First-principles data

At the r2SCAN+U level, crednerite MnCuO<sub>2</sub> shows a G-modulus of 44 GPa and a tensile modulus of 117 GPa.
At the r2SCAN+rVV10 level, Au<sub>2</sub>Pd in C2/m, no. 12 shows a V/N of 16.3 Å³ per atom.
At the r2SCAN+rVV10 level, the (10-17) surface of LiSbTe2 in R-3m shows a surface energy of 0.38 J/m^2.
At the r²SCAN level, the (010) surface of monoclinic Cu2GeS3 in Cc (remark: on (010), C next to Ge, H to S) shows a DFT-r2SCAN reaction barrier for CH<sub>4</sub> dissociation from the adsorbed molecular precursor of 1.75 eV, a CH<sub>4</sub> dissociation barrier starting from the gas-phase molecule at the r2SCAN level of 1.671 eV, a r2SCAN final-state (FS) energy of CH<sub>4</sub> split into neighbouring adsorbates of -0.03 eV and a TS energy for CH<sub>4</sub> bond scission calculated with the r2SCAN meta-GGA of 1.67 eV.
At the r²SCAN level, the (211) surface of inverse spinel NiFe2O4 in Imma (remark: may be polar) shows a surface energy of 1.53 J/m^2.
According to r2SCAN+rVV10, Tl<sub>2</sub>Hg in I4/mmm, no. 139 has an equilibrium crystal shape (ECS) elongation of 1, an equilibrium crystal shape (ECS) flatness of 1.009, a ⟨γ⟩_Wulff of 0.48 J/m^2, a formation energy of a 5 nm nanoparticle of 0.101 eV/atom and a particle sphericity from the Wulff construction of 0.97.
According to r2SCAN+rVV10, Pb<sub>4</sub>NaRb<sub>3</sub> in Cmcm, no. 63 has a minimum swap energy ΔE<sub>swap</sub> over pairs of unlike atoms of 1.01 eV.
At the r2SCAN+rVV10 level, V<sub>3</sub>Sb<sub>4</sub> in C2/m, no. 12 shows a largest local moment of 2.03 Bohr magnetons, a μ<sub>0M</sub> of 0.00 T and an absolute value of the spin polarization at E<sub>F</sub> of 0.00 %.
According to r2SCAN+rVV10, In3GaTe4 in I-42m has a V/N of 31.0 Å³ per atom.
According to r2SCAN+rVV10, the C14 Ru<sub>2</sub>Sc (10-13) surface has a surface energy of 2.57 J/m^2.
According to HSEsol, Zn<sub>8</sub>Ge<sub>8</sub>Sb<sub>15</sub>N in C2, no. 5 has a V/N of 26.3 Å³ per atom.
According to r²SCAN, the sulvanite-type TaCu<sub>3</sub>S<sub>4</sub> (310) surface in P-43m, no. 215 (remark: may be polar) has a surface energy of 0.69 J/m^2.